Computed values

Task: estimate the r²SCAN result for the pure screw threading dislocation with b = [0001] in InN (P6₃mc) (Burgers vector [0001], line along [0001], lowest core structure found, dipole array with cores 20 Å apart) (remark: not checked against measurements).
Answer: lowest change in an atom's Voronoi volume from the bulk (at the core) -12.6 % and highest change in an atom's Voronoi volume from the bulk (at the core) 15.0 %

Q: What does r²SCAN give for a vacancy of O next to a vacancy of O in Si2N2O (Cmc21) (charge +2) (remark: the vacancy's electrons may be shared out unevenly)?
A: The Bader charge of N (mean over 4 atoms 4.3 Å from the defect's centre) is -2.28 e.

Task: estimate the r²SCAN result for Co impurity at the Σ5 (310)[001] symmetric tilt grain boundary in face-centered cubic Ir (substituting for Ir 2.9 Å from the boundary plane, one solute atom per 0.94 nm²) (remark: this method missed its lab check).
Answer: segregation energy from a substitutional site in bulk Ir (negative if bound) -0.01 eV

Task: estimate the B2GP-PLYP-D3(BJ)//ωB97X-D3(BJ) result for gaseous SiH3(Me-amd) (name: (N,N'-dimethylacetamidinato)silane) (remark: not checked against measurements; the ion is at best metastable; a dipole-bound anion wouldn't show in this basis).
Answer: adiabatic electron affinity -0.80 eV

Task: estimate the RPBE result for the B20 CoSi(001) / about 10 Å of melt-quenched TaN / B20 CoSi(001) junction (the lowest in energy of 3 small samples, listed from the bottom up, close-packed rows parallel) (remark: the same calculation in r2SCAN missed its lab check; a learned potential made the glass).
Answer: rigid work of separation (at the weakest rigid cut) 3.58 J/m², relaxed work of separation (at the weakest rigid cut) 2.98 J/m², rigid work of separation (between the lower CoSi and the TaN) 3.64 J/m² and rigid work of separation (between the TaN and the upper CoSi) 3.96 J/m²

Q: What does HSE06 on r²SCAN+rVV10 geometries give for lanthanum-doped GaN, hexagonal BN-like polymorph with planarity enforced, 8.33% cation-site doping (clamped to the wurtzite phase's (0001) plane at +3% biaxial strain, one quasi-random Ga44La4N48 cell) (remark: not checked against measurements)?
A: The energy relative to the wurtzite film is 398.0 meV per formula unit.

Q: What does r²SCAN+rVV10 give for the reaction OH* + PhSH → SPh* + H2O (PhSH = benzenethiol) on amorphous SiO2 with 4.1 OH per nm² (1.45 nm² cell) (remark: not checked against measurements; one patch of a glass that a learned potential made; the slab has a lower form)?
A: The reaction energy (from the separated reactants to the adsorbed products) is -0.06 eV, the reaction energy (from the separated reactants to the separated products) is 0.26 eV and the desorption energy of the gaseous product is 0.32 eV.

Task: estimate the r²SCAN-D4//ωB97X-D3(BJ) result for the gas-phase dissociative ionization e⁻ + SiH3Et → SiH3⁺ + C2H5 + 2 e⁻ (remark: not checked against measurements).
Answer: thermochemical threshold energy at 0 K 11.58 eV

Task: estimate the r²SCAN result for an In atom (bonded to 6 O; 3.34 Å from the defect) at interstitial H (charge -1; as H on metal; nearest metals In at 1.8 Å, In at 1.9 Å, Zn at 3.1 Å, In at 3.3 Å and Ga at 3.3 Å) in amorphous indium gallium zinc oxide with an atomic ratio of In:Ga:Zn = 4:1:1 (remark: such values missed their lab check, which had only other elements; a learned potential made the glass; usually not the lowest form at this charge; the sign means little, as η is near 1).
Answer: quadrupole coupling C_Q of ¹¹⁵In 288 MHz and field-gradient asymmetry η 0.99

Task: estimate the r²SCAN+rVV10 result for polar orthorhombic (Pca21) Hf0.5Zr0.5O2 with La on 6.25% of the cation sites and compensating vacancies on 1.56% of the O sites ((001) film at -1% biaxial strain, one quasi-random Hf15Zr15La2O63 cell, single domain, axis 1 the long one and 3 along the polarization as counted from fluorite) (remark: not checked against measurements).
Answer: piezoelectric constant d33,f of a clamped film (along its normal) -3.45 pm/V

Q: What does r²SCAN give for molybdenum at the coincidence-lattice interface between Ru(0001) and the Si-terminated (111) face of cubic 3C-SiC (substituting on the most compressed Ru site, one solute atom per 0.76 nm², matched at 4:3 surface cells, rotated by 30°, SiC strained by 1.4% and 1.4%) (remark: not checked against measurements; an idealized interface, with no sites tried inside the SiC)?
A: The segregation energy from a substitutional site in bulk Ru (negative if bound) is -0.06 eV.

Task: estimate the r²SCAN with a full core hole result for an O atom (neighbours Zn at 1.97 Å (which has 5 O), In at 2.10 Å (6 O), Ga at 2.14 Å (5 O), In at 2.23 Å (6 O)) in amorphous In-Ga-Zn oxide (In:Ga:Zn = 4:2:3) (defect-free, quenched sample 2, 1 eV broadening, energy scale calibrated to ZnO's measured peak) (remark: such values missed their lab check; a learned potential made the glass).
Answer: onset of the O K-edge absorption (where the cross-section reaches 0.25 Mb) 531.80 eV, centroid of the O K-edge absorption (over 528 to 548 eV) 538.36 eV, peak energy of the O K-edge absorption (1st of 2 peaks) 534.9 eV and peak energy of the O K-edge absorption (2nd of 2 peaks) 538.8 eV